[Stillinger-Weber (force field)] Mo1 S3 Se2 Te1 W2, 2D form: alloy formation energy referenced to the corresponding W2MoS4Se2 and W2MoTe4Se2 sheets = -11.45 meV atom⁻¹
[WC] W2MoTe2S2Se2, sheet (remark: doubtful: it includes the strain energy of another functional's geometry): alloy formation energy referenced to the corresponding W2MoS4Se2 and W2MoTe4Se2 sheets = 2.471 meV atom⁻¹